DFT results

r2SCAN predicts that a Zn atom (bonded to 4 O; 3.87 Å from the defect) at an O vacancy (charge 0; the missing O was bonded to 1 In and 2 Zn; nearest metals Zn at 1.7 Å, Zn at 1.7 Å, In at 2.5 Å, Ga at 3.6 Å and Zn at 3.6 Å) in amorphous InGaZnO4 (cooled at 270 K/ps) (remark: such values missed their lab check; a learned potential made the glass) has a ⁶⁷Zn C_Q of 28.2 MHz and an electric field gradient asymmetry parameter of 0.17.